Calculated properties

Compound & Space group & System & Method & Remark & Result \\
\hline
(112) tetragonal Ag2CuPS4 surface & I-4 & terminated by S over 2 S, from the bulk band edges & HSE06 & - & electron affinity χ 4.09 eV \\
(010) monoclinic ordered SrTe0.75Se0.25 surface & P2/c & terminated by Sr2TeSe over Sr2Te2, from the bulk band edges & r²SCAN+rVV10 & - & VBM depth below vacuum 4.54 eV \\
alpha-aluminum oxide & - & O_i-F_O pair & HSE06 & F_O–O_i(-1) has rearranged away from the named sites & pair binding energy (energy cost of separating the pair) for F_O^+1 + O_i^-2 ⇌ (F_O–O_i)^-1 3.66 eV \\
monoclinic CoSeO3·H2O & P21/c & - & HSE06 & - & calculated 1L band gap 4.74 eV \\
(001) orthorhombic LaAuOSe surface & Cmme & terminated by a half layer of Au over Se & r2SCAN & - & surface energy σ 0.41 J m-2 \\
orthorhombic strontium bismuth oxide Sr2Bi2O7 & Imma & Bi_Sr defect, 4a site at (0, 0, 0) & r²SCAN with HSE06 band edges & further charges may be stable & charge-state transition level (0/+1) under the CBM 0.01 eV \\
beta-Ga2O3 & C2/m & Al on Ga's site next to Zn on Ga's site & PBE0 & - & charge-state transition level (0/+1) referenced to the VBM 1.07 eV; charge-state transition level (-1/0) referenced to the VBM 1.34 eV \\
alpha-tin monoxide & P4/nmm & K_Sn-F_O pair & HSE06 & - & pair binding energy (energy cost of separating the pair) for EF at the VBM 0.56 eV; pair binding energy (energy cost of separating the pair) for EF at midgap 0.56 eV; pair binding energy (energy cost of separating the pair) for EF at the CBM 0.56 eV; pair binding energy (energy cost of separating the pair) for neutral pair from neutral constituents 1.18 eV \\